Compound & Symmetry & System & Method & Remark & Result \\
\hline
alpha-Al$_2$O$_3$ & No. 167 & Nb substitutional on Al (NbAl), charge -1, spin 3/2, about C3 symmetry, nucleus: Nb with 6 O at 2.11 to 2.16 Å, part of the defect and with the most spin & hybrid DFT (HSE06) & not checked against measurements & nuclear quadrupole coupling constant for niobium-93 -14.9 MHz; EFG asymmetry parameter η 0.00 \\
monoclinic HfO$_2$ & - & Nb–N complex (NbHf–NO), charge -1, spin 1/2, on the O site with 4 Hf at a mean 2.20 Å, about C1 symmetry, nucleus: Nb with 6 O at 2.05 to 2.26 Å and 1 N at 2.12 Å, part of the defect and with the most spin & PBEsol on HSE06 geometries & not checked against measurements & nuclear quadrupole coupling constant for niobium-93 -109 MHz \\